First-principles data

Q: What does r2SCAN-L give for PtZrGe₂ in P4/nmm, no. 129?
A: The electronic DOS in a window of about ±0.2 eV centered on the Fermi energy is 0.514 states/eV per atom.

Task: estimate the MACE-MPA-0 (machine-learned potential) result for Al₇Ni₃Pt₂Ir₂ in P4/mmm, no. 123 (remark: without LO-TO splitting).
Answer: highest Γ-point phonon frequency 367 cm-1

Task: estimate the TASK result for In4Al2Sb3As3 in P-4m2 (-1.2% biaxial strain in the (001) plane).
Answer: median photon energy of the optical transitions 4.524 eV

Task: estimate the RPA@r2SCAN result for AlZnAgSc in F-43m, no. 216.
Answer: E_form -0.30 eV atom⁻¹